When an O atom (bonded to 3 In and 1 Zn; 3.52 Å from the defect) at interstitial H (charge -1; as a hydroxyl; nearest metals Zn at 2.6 Å, Zn at 2.7 Å, In at 2.7 Å, Ga at 3.1 Å and Ga at 3.3 Å) in InGaZnO4 with an amorphous structure is calculated with r2SCAN (remark: not checked against measurements; a learned potential made the glass; metals trap two of the electrons, and in HSE06 such forms are almost never as stable as charge +1; includes a lasting rearrangement of the glass; without the cell's charged background, about 0.2 eV higher per unit of positive charge; with the core hole its sign may differ), the initial-state oxygen 1s core-electron binding energy minus its mean value in the film without defects is 0.31 eV and the defect-induced initial-state shift in the O 1s binding energy of the same atom is 0.05 eV.